Computed values

Task: estimate the r2SCAN+rVV10 result for an unsupported 2-cation-layer ZrO<sub>2</sub> (110) slab cleaved from the tetragonal P42/nmc phase (indexed with a = 3.6 Å, b = 3.6 Å, c = 5.2 Å, slab cell relaxed in plane, per-area values normalized to the as-cut area, no adsorbates) (remark: not checked against measurements).
Answer: ΔE<sub>bulk</sub> of the parent phase relative to the m-phase (P21/c) 60.9 meV per cation